* monoclinic Lu6Se5 (C2/m), +1.6% biaxial strain in the (001) plane: r²SCAN calculated band gap 0.00 eV
* Nb2CoAl3 (R-3m): SevenNet-l3i5 (machine-learned potential) shear modulus (Hill average) 78.86 GPa, Young's modulus (Hill average) 203.5 GPa, elastic constant C11 249.7 GPa, elastic constant C12 109.2 GPa, elastic constant C13 106.0 GPa, elastic constant C33 323.8 GPa
* Cu3AsS3Se (Aem2): r2SCAN-L (remark: doubtful: it includes the strain energy of another functional's geometry) energy relative to the Cm order 0.880 meV/atom
* La8Sc2Sb2SeS3 (C2/m): GGA-PBEsol volume 28.4 Å³ per atom
* CaSnCl6 (R-3): LDA formation energy -1.76 eV per atom
* B2 TiAu (Pm-3m), at 5 GPa: MS0 net magnetic moment 0.54 μB per atom
* trigonal SrCaMgH6 (P3m1): GGA-PBEsol hole mass (harmonic mean over directions) 0.411 m_e, shear modulus (Hill average) 41.23 GPa, Young's modulus (Hill average) 97.37 GPa, elastic constant C11 103.8 GPa, elastic constant C12 16.66 GPa
* YCuSnS3 (P21/m), +3% biaxial strain in the (001) plane: GGA-PBEsol volume 21.4 Å³ per atom
* trigonal Ba5TaSb3O15 (P3m1): r²SCAN volume 14.4 Å³ per atom
* monoclinic C3H3BrN2S3 (P2_1/m): rVV10 (remark: without LO-TO splitting) highest zone-center phonon frequency 3067 cm⁻¹
* trigonal WMoSi4C6 (P3m1): rSCAN (remark: doubtful: it includes the strain energy of another functional's geometry) formation energy 0.06 eV per atom
* LaAlTa2O8 (I-4): HSE06 (remark: doubtful: it includes the strain energy of another functional's geometry) formation energy -3.04 eV per atom